According to r2SCAN meta-GGA, LaCuZnAs2 (space group P3m1) has an effective mass of holes in the a–b plane of 0.26 mₑ and a m*_h,∥c of 0.66 mₑ.
At the r2SCAN meta-GGA level, Al4EuS7 (space group Pmn21) shows an average Bader charge of Eu of 1.58 e, an average Bader charge of Al of 2.35 e and an average Bader charge of S of -1.57 e.
At the r²SCAN+rVV10 level, NiY2Sb4 (space group P-4m2) shows a DOS(E_F) of 0.41 per eV per atom.
At the r²SCAN with spin–orbit coupling level, ZnAlPSe (space group R3m) shows a Δ_SO of 0.21 eV, a valence-band spin splitting of 0.00 meV and a conduction band spin-splitting energy of 0.00 meV.
According to r²SCAN+U+rVV10, K2NiCl6 (space group Fm-3m) has an average Bader charge of K of 0.88 e, an average Bader charge of Ni of 1.13 e and an average Bader charge of Cl of -0.48 e.
At the r2SCAN meta-GGA level, Fe5Ge3 (space group C2/c) shows a first-neighbor distance r(Fe–Ge) of 2.42 Å and a minimum Fe–Fe interatomic distance of 2.49 Å.
At the r²SCAN+U level, CaMn3C4O12 (space group R32) shows a m_e* in the ab plane of 1.4 mₑ and a m_e*[001] of 2.5 mₑ.
At the r²SCAN+U level, CaMnF5 (space group P21/c) shows an effective mass of electrons of 13.00 mₑ.
At the r²SCAN+U level, strontium manganate(VI) (SrMnO4) (space group P21/c) shows a first-neighbor distance r(Mn–O) of 1.63 Å and a first-neighbor distance r(Sr–O) of 2.57 Å.
According to r2SCAN meta-GGA, anti-ThCr2Si2-type BiHo2O2 has an elastic constant C11 of 153 GPa, an elastic constant C12 of 75.7 GPa, an elastic constant C13 of 37.2 GPa, an elastic constant C33 of 124 GPa, an elastic constant C44 of 23.7 GPa and an elastic constant C66 of 65.3 GPa.
According to r2SCAN meta-GGA, Co2CrW (space group P4/mmm) has an E_form of 0.2 eV atom⁻¹.
At the r2SCAN meta-GGA level, Ga6IrRhBa2 (space group C2/m) shows an ε″ (interband, 0.5 eV) of 22, an ε″ (interband, 0.75 eV) of 22, an ε″ (interband, 1 eV) of 26, an ε″ (interband, 1.25 eV) of 23, an ε″ (interband, 1.5 eV) of 24 and an ε″ (interband, 2 eV) of 25.
According to r2SCAN meta-GGA, RuLa3 (space group Cmcm) has an average Bader charge of La of 0.66 e and an average Bader charge of Ru of -1.97 e.
At the r2SCAN meta-GGA level, CaNiGe (space group P4/nmm) shows a shear modulus μ of 37.8 GPa, a modulus of elasticity of 95.3 GPa, a Poisson coefficient of 0.26, a density ρ of 4.98 g cm⁻³, a hydrostatic bulk modulus of 65.8 GPa and a universal elastic anisotropy index of 0.30.
At the r2SCAN meta-GGA level, Au2RuLa6O (space group P21/c) shows a V_zz(Ru) of -1.64 ×10²¹ V/m², a quadrupole asymmetry parameter for ruthenium of 0.73, an abs(C_Q) for Ru of 18.2 MHz, a highest NQR transition frequency for Ru of 5.03 MHz, a V_zz(O) of 0.75 ×10²¹ V/m² and a quadrupole asymmetry parameter for oxygen of 0.09.
At the r²SCAN+U+rVV10 level, MoCaTlCl6 (space group P-31c) shows a m_e* in the ab plane of 4.2 mₑ and a m_e*[001] of 5.4 mₑ.